Calculated properties

With BEEF-vdW, we obtain for Co4Ni (space group I4/m) a density of states within about 0.4 eV of the Fermi level of 1.130 states/eV per atom, a spin polarisation near the Fermi level of -71.66 % and a largest spin moment on one atom of 1.679 μB.

With DFT (LDA), we obtain for Cu2Zr8InMg (space group I4/mmm) a density of states within about 0.4 eV of the Fermi level of 0.812 states/eV per atom.

Calculations on MoNb4Hf (space group Amm2) with DFT-PBEsol yield a density of states within about 0.4 eV of the Fermi level of 1.190 states/eV per atom, a shear modulus (Hill average) of 40.94 GPa, a Young's modulus (Hill average) of 113.9 GPa, a highest zone-centre vibration of the computed cell of 219.1 cm⁻¹, an energy of mixing from Hf5Mo and Nb5Mo in the Cmmm structure of 34.72 meV/atom and a Poisson's ratio (Hill average) of 0.391.

With DFT (r2SCAN), we obtain for Ga2InY6P3 (space group C2/m) a density of states within about 0.4 eV of the Fermi level of 0.437 states/eV per atom, a shear modulus (Hill average) of 37.98 GPa, a Young's modulus (Hill average) of 95.90 GPa, a highest zone-centre vibration of the computed cell of 313.5 cm⁻¹, an energy of mixing from Y2InP and Y2GaP in the R-3m structure of 10.65 meV/atom and a Poisson's ratio (Hill average) of 0.262.

Calculations on Au4Nb (space group I4/m) with r2SCAN+SOC yield a density of states within about 0.4 eV of the Fermi level of 0.695 states/eV per atom.

Calculations on Bi2AuAgSr2 (space group Cm) with vdW-DF-cx yield a density of states within about 0.4 eV of the Fermi level of 0.103 states/eV per atom.

With DFT-PBEsol, we obtain for GaAl3Fe4Ge4 (space group I4mm) a density of states within about 0.4 eV of the Fermi level of 0.645 states/eV per atom, a shear modulus (Hill average) of 81.28 GPa, a Young's modulus (Hill average) of 205.1 GPa, a highest zone-centre vibration of the computed cell of 363.0 cm⁻¹, an energy of mixing from FeAlGe and FeGaGe in the P4/nmm structure of -0.114 meV/atom and a Poisson's ratio (Hill average) of 0.262.

With SOGGA, we obtain for In3Zn3Ag3TiZr2 (space group Cmm2) a density of states within about 0.4 eV of the Fermi level of 0.490 states/eV per atom and an energy of mixing from TiAgZnIn and ZrAgZnIn in the P4mm structure of 2.776 meV/atom.

With DFT (LDA), we obtain for Mo2W2GeSi7 (space group P4mm) a density of states within about 0.4 eV of the Fermi level of 0.126 states/eV per atom.

With DFT (r2SCAN), we obtain for VTaN2 (space group P31m) (remark: doubtful) a density of states within about 0.4 eV of the Fermi level of 0.211 states/eV per atom.

With rev-vdW-DF2, we obtain for GaAlW2S8 (space group Cm) a density of states within about 0.4 eV of the Fermi level of 0.185 states/eV per atom.

With r2SCAN+rVV10, we obtain for In6N2P2SbAs (space group P1) a density of states within about 0.4 eV of the Fermi level of 0.059 states/eV per atom.